Simulation summary

Within r2SCAN+U, triclinic Ni3(SeO3)3·H2O (No. 2) is found to have a pressure coefficient of the band gap dE_g/dP of -19.0 meV/GPa, a calculated ∂Eg/∂(ln V) of 0.86 eV, a calculated aV (lowest direct gap) of 0.65 eV, a logarithmic volume derivative of the magnetic moment of 0.01 and a modulus of hydrostatic compression of 45.1 GPa.